Calculated properties

1. monoclinic HfO2, Au replacing Hf, μ_tot(q = +1) = 0 μB, μ_tot(q = 0) = 1 μB, q = 0 in a metastable atomic configuration: r2SCAN (remark: one charge is never the lowest (negative U); such values missed their lab check) 0 K emission peak width (FWHM) for capture of a CBM electron by the +1 charge state 0.57 eV